Simulation summary

- clean Ru(0001) surface, HfI4 adsorbed on a full inhibitor layer of trimethoxy(propyl)silane (bound by Si(nPr)(OMe)3 → SiC6H15O3* + ½ H2; 1.9 per nm²), surface cell area 1.57 nm²: r2SCAN+rVV10 d(I_mol···H_inh), shortest 3.15 Å, h(Hf) of the precursor above the uppermost heavy atom of the unperturbed layer 2.0 Å, Q_Bader(adsorbate) -0.07 e